Crystal, Space group, Theory, Remark, Magnetic moment [μ_B/atom]
tetragonal neodymium hafnium sulfide (NdHf3S6), I4_1/amd, r2SCAN, 4f moments left out, 0.00
trigonal LaMgIO6, P312, HSE06, -, 0.00
orthorhombic niobium vanadium oxide (Nb5V4O12), Pmn2_1, r2SCAN+U, -, 0.00
monoclinic scandium nitride (Sc4N3), C2/c, r2SCAN, -, 0.00
monoclinic zinc cobaltite, P2/m, r2SCAN, -, 0.00
rhombohedral MgGa2As2Se4, R-3m, r2SCAN+rVV10, -, 0.00
Mg2PdO4, Cmmm, r2SCAN+rVV10, -, 0.00
monoclinic ordered PtSe0.25S0.75, P2, r2SCAN, -, 0.00
orthorhombic intermetallic YSn, Cmcm, r2SCAN, -, 0.00
tetragonal intermetallic Co3PtAl4, P4/mmm, r2SCAN, the magnetic order is undecided, 0.04
orthorhombic calcium bismuth oxide (Ca2Bi2O7), Imma, r2SCAN, -, 0.00
tetragonal thallium radium oxide (TlRaO3), I4/mcm, r2SCAN, -, 0.00
Ti4In2CN, P-3m1, PBEsol, -, 0.00
orthorhombic Sc3B3N, Cmcm, PBEsol, -, 0.00
CaO2, I41/acd, r2SCAN+rVV10, -, 0.00
BiS, Fm-3m, PBEsol, -, 0.00